crystal, space group, system, method, remark, result
Ni5As, C2/m, -, DFT (PBEsol), -, bulk elastic modulus 205 GPa
cesium rubidium platinum carbide CsRbPtC2, P3m1, "neutral cesium-on-rubidium antisite defect (Cs_Rb), 30-atom supercell, referenced to the pure elements", MACE-MPA-0 (machine-learned potential), -, formation energy E_f 0.0 eV
MoSe3Te5W3, Cm, -, r2SCAN0, -, computed largest eigenvalue gap in the neighborhood of the Fermi level 1.792 eV; computed occupied-unoccupied gap 1.792 eV
LaO6PbSb, P312, -, WC, -, computed minimum direct energy gap 2.413 eV
Hf2S3, R-3, "(11-20) surface, 9.1 Å film", hybrid DFT (HSE06), -, electron work function 4.5 eV
CGe2Si2(010) surface, Cm, d_slab = 3.6 Å, vdW-DF3-opt1, -, computed minimum direct energy gap 0.835 eV
ordered PbSe0.375S0.625, P2/m, -, LAK, -, median of the optical transition energies 3.440 eV
GeS2Se4Sn2, C2/m, "nanosheet, 1L nanosheet", r2SCAN+D3(BJ), -, formation energy per atom -0.3 eV per atom
Co4Ge2HfSi2Ta2, Immm, -, DFT (PBEsol), -, formation energy per atom -0.7 eV per atom
La2PtPd2 intermetallic, Immm, "(001) facet, d_slab = 12.1 Å", MACE-MPA-0 (machine-learned potential), -, surface energy 1.2 J m⁻²
CdSe2Te2Zn3(11-20) surface, R3m, d_slab = 6.3 Å, hybrid DFT (HSE06), -, IP 6.0 eV
Cr4Al, I4/m, "(110) surface, 13.6 Å film", hybrid DFT (HSE06), -, computed band-gap energy 0.0 eV
ZrCu3 intermetallic, P6_3/mmc, "(10-10) facet, d_slab = 9.7 Å", r2SCAN+SOC, -, computed band-gap energy 0.0 eV
Au3Ag intermetallic, Pmm2, -, DFT (r2SCAN), -, DOS near E_F (about ±0.4 eV) 0.256 states/eV per atom
lanthanum nickel silicide La2Ni3Si2, C2/m, "(001) facet, d_slab = 11.9 Å", r2SCAN+rVV10, -, DOS near E_F (about ±0.2 eV) 0.661 states/eV per atom
InPd2RhSn2Y3, Amm2, -, hybrid DFT (HSE06), -, DOS near E_F (about ±0.2 eV) 0.376 states/eV per atom
Ag2CuAl4 intermetallic, Cm, -, DFT (PBEsol), -, unit-cell edge length c 14.94 Å; density 5.945 g/cc; average nearest-neighbour interatomic distance 2.663 Å; mean nearest-neighbour (NN) distance of silver for a coordination number of 12 2.832 Å
magnesium ruthenium oxide MgRuO4, P2/c, -, DFT (PBEsol), -, cell volume per atom 11 Å³ per atom
strontium bismuth oxide SrBi2O4, C2/m, "substitutional zirconium impurity at the bismuth site (Zr_Bi) (site 2 of 2), substituted fraction x = 1/8", MGGAC, -, computed largest eigenvalue gap in the neighborhood of the Fermi level 1.636 eV; computed occupied-unoccupied gap 1.021 eV
LiCaAs, Pnma, "(001) surface, 3.9 Å film", hybrid DFT (HSE06), -, computed band-gap energy 1.4 eV
CaBiO3, R3, "Na substituting for Ca (site 2 of 2), 25% Na", PBEsol+D3(BJ), -, computed largest eigenvalue gap in the neighborhood of the Fermi level 1.729 eV; computed occupied-unoccupied gap 0.000 eV
In3As2Sb, P-3m1, "neutral Sb-on-As antisite, 24-atom cell, from the pure elements", PET-MAD-S 1.6 (machine-learned potential), -, formation energy E_f 0.3 eV
PbMn2Cl6, P-31m, "(11-20) surface, 6.4 Å film", DFT (r2SCAN), doubtful: the result may have an error that comes from the set-up or the analysis, max. atomic spin moment m_s 4.476 Bohr magnetons
BaLaAu2Zn2 intermetallic, P-3m1, -, AM05, doubtful: it includes the strain energy of another functional's geometry, formation energy per atom -0.5 eV per atom
RuIrCo3 intermetallic, Imm2, -, DFT (PBEsol), -, lattice parameter a 2.574 Å; b-axis length 3.542 Å; unit-cell edge length c 12.69 Å; density 13.49 g/cc; average nearest-neighbour interatomic distance 2.500 Å; shortest nearest-neighbor distance 2.485 Å
CuAgGe2P2S2, Pm, -, DFT (r2SCAN), -, cell volume per atom 20 Å³ per atom
Pb4SSe4Sn, C2/m, -, DFT (PBEsol), -, formation energy per atom -0.5 eV per atom
SSb2Se2, R-3m, -, r2SCAN+D4, -, cell volume per atom 26 Å³ per atom
Ag3Cu2, P4/mmm, "(110) surface, 8.0 Å film", DFT (PBEsol), -, electron work function 4.5 eV
ordered In0.5Al0.5As, Amm2, -, HSEsol, -, DOS near E_F (about ±0.4 eV) 0.287 states/eV per atom
Pd4CuAl3 intermetallic, P4/mmm, "(110) facet, d_slab = 10.7 Å", DFT (PBEsol), -, surface energy 1.5 J m⁻²
FeNb2O6, C2/m, "(001) surface, 11.9 Å film", DFT (r2SCAN), -, net spin moment 0.4 Bohr magnetons per atom